Crystal, Case, Theory, ¹³C Fermi contact term a [MHz], Dipolar ¹³C hyperfine coupling constant T (A∥ = a_iso + 2T) [MHz], Atomic spin population (Voronoi partitioning) [electrons], s-orbital spin population in the atom's PAW sphere [electrons], l = 1 component of the spin population in the atom's PAW sphere [electrons]
3C-silicon carbide, "Be atom occupying a Si lattice site (BeSi), 3C polytype, charge -1, spin 1/2, about C3v symmetry, nucleus: C with 1 Be at 1.82 Å and 3 Si at 1.85 to 1.86 Å, 3.22 Å from the atom with the most spin, mean of 3 alike", DFT-HSE06, 9.58, 4.04, 0.036, 0.002, 0.021